Simulation summary

r2SCAN with HSE06 band edges gives Ca vacancy in petedunnite (CaZnSi2O6) (C2/c) (remark: further charges may be stable) a number of unpaired spins in charge state -1 of 1 and a number of unpaired spins in charge state -2 of 0.00.
r2SCAN gives a (001) slab of anatase (titanium dioxide) (outermost layer O, subsurface Ti) a Δz of surface O (positive away from the slab center) of 0.09 Å.
r2SCAN+rVV10 gives a (11-20)-oriented La3HfBi5 surface (P6_3/mcm) (outermost layer Bi, subsurface 2 La) a surface formation energy of 0.8 J m-2.
HSE06 gives a (010)-oriented double perovskite Sr2CaTeO6 surface (outermost layer O, subsurface O and SrO, from the bulk band edges) an ionization potential (IP) of 7.5 eV.
r2SCAN gives a V_{C}-P_{Si} pair in 3C-silicon carbide (F-43m) a binding energy E_b ((P_{Si}–V_{C})⁺³ formed from P_{Si}⁺¹ + V_{C}⁺², > 0 is attractive) of -0.85 eV, a binding energy E_b ((P_{Si}–V_{C})⁺² formed from P_{Si}⁺¹ + V_{C}⁺¹, > 0 is attractive) of 0.18 eV and a binding energy E_b ((P_{Si}–V_{C})⁺¹ formed from P_{Si}⁺¹ + V_{C}⁰, > 0 is attractive) of 0.92 eV.
r2SCAN with HSE06 band edges predicts that F_{O} in CaGe2O5 (Pbam) (Wyckoff position 4f (0, 0.5, 0.29), growth conditions most favorable for the defect) (remark: further charges may be stable) has a midgap formation energy of -0.09 eV.
r2SCAN predicts that a (010)-oriented Mg2In3Sn3 surface (Pmmm) (outermost layer In3Sn, subsurface Mg2Sn2 and, on the other side, outermost layer Mg2Sn2, subsurface In3Sn) has a mean surface energy γ of 0.37 J m-2 and an average of the principal surface stresses (mean of both faces, tension positive) of 0.7 N/m.
r2SCAN predicts that a (11-2)-oriented Ca3HfZr2N6 surface (C2/m) (outermost layer 3 N, subsurface Ca3HfZr2) has a surface formation energy of 1.1 J m-2.
r2SCAN+rVV10 predicts that indium(III) telluride (C2/m) has an energy cost of exfoliation per unit area (ΔE_exf) of 14.4 meV Å⁻², an E_exf of 69 meV per atom and a single-layer ionisation potential of 5.06 eV.
r2SCAN+rVV10 predicts that a configurationally random alloy of CdxMg1−xTe (x = 0.114) (F-43m) has a formation energy from the elements of -1.0 eV atom⁻¹.
HSE06 predicts that a (100)-oriented Ba3Zn6Si4TeO20 surface (C2/m) (outermost layer 3 O, subsurface BaZn2Te, from the bulk band edges) has an ionization potential (IP) of 7.6 eV.
r2SCAN gives a (101)-oriented Ce3Ni2B2N3 surface (I4/mmm) (outermost layer half a plane of N, subsurface Ce and Ni) a surface formation energy of 1.9 J m-2.
r2SCAN+rVV10 gives a (110)-oriented CH3CoNa3O7P2 surface (P2_1/m) (outermost layer H, subsurface NaO (out of NaHO2) and O, from the bulk band edges) an electron affinity (EA) of 1.9 eV.
r2SCAN predicts that the (110) surface of La2MgCu2 (P4/mbm) (ending in Cu over La2Cu2) has a work function Φ of 3.8 eV.
HSE06 gives Sr on Sc's site in SrSc2O4 (Pnma) (site 4c at 0.07 0.25 0.39) (remark: further charges may be stable) a trap level E_t − E_v (0/-1) of 0.69 eV and a trap depth E_c − E_t (0/-1) of 4.46 eV.
r2SCAN with HSE06 band edges gives Mg_{Al} in BeAl2SiN4 (I-42m) (remark: further charges may be stable) a trap level E_t − E_v (0/-1) of 1.34 eV and a trap depth E_c − E_t (0/-1) of 3.35 eV.
r2SCAN+rVV10 with HSE06 band edges predicts that Al_{Si} in SiAs4Se8 (F-43m) (growth conditions most conducive to defect formation) has a formation energy (charge 0, Fermi level at VBM) of 0.42 eV and a formation energy (charge -1, Fermi level at VBM) of 0.43 eV.
HSE06 gives V_{O} in strontium orthogermanate (P2_1/c) (4e (0.33, 0.75, 0.31)) (remark: further charges may be stable) a zero-phonon line for electron capture in charge state +1 of 3.12 eV, a relaxation energy E_rel (electron capture, initial charge +1) of 1.18 eV, a mean phonon energy ħω for electron capture at q = +1 of 58 meV, a lower-bound Huang-Rhys factor for capture of an electron by the defect with charge +1 of 20.5, a classical electron capture barrier ΔE_b (initial charge +1) of 0.79 eV and a vertical emission energy for radiative electron capture by the +1 state of 1.94 eV.
HSE06 gives the (001) surface of Ca3Ga2O6 (I4/mmm) (ending in O over Ca, from the bulk band edges) an ionization potential (IP) of 5.6 eV.
HSE06 predicts that Al_{Zn} in ZnInPS (R3m) has a trap level E_t − E_v (+1/0) of 1.68 eV and a trap depth E_c − E_t (+1/0) of 0.02 eV.
r2SCAN predicts that a configurationally random alloy of In2Si0.7Ge1.3O7 (C2/m) has a formation energy from the elements of -2.1 eV atom⁻¹.
r2SCAN+U predicts that a (110)-oriented SrNi2V2O8 surface (I4_1cd) (outermost layer half a plane of O, subsurface O (out of NiV2O4), NiV2O3 (out of NiV2O4), half a plane of O, O, Sr2Ni2O2, O and 2 O, from the bulk band edges) has an ionization potential (IP) of 8.5 eV.
r2SCAN+rVV10 with HSE06 band edges gives N_{Se} in γ-indium monoselenide (R3m) (3a (0, 0, 0.28)) a number of unpaired spins in charge state 0 of 1 and a number of unpaired spins in charge state -1 of 0.00.
r2SCAN gives a (0001)-oriented YRh3B2 surface (P6/mmm) (outermost layer half a plane of Rh, subsurface YB2) a work function Φ of 4.1 eV.